Computed values

When [Hf(C2H5NO2)(OH)4(H2O)] in aqueous solution (distorted octahedral, singlet, ligand bound by 1 carboxyl O, protonated at amine N; ligand, in any protonation state: glycinate) is calculated with B3LYP-D4/C-PCM with no outer waters, the distance from the Hf center to the coordinated carboxyl oxygen is 2.190 Å, the d_min(Hf–OH) is 2.016 Å, the Hf–OH bond length (max) is 2.112 Å and the distance between hafnium and the coordinated water oxygen is 2.377 Å.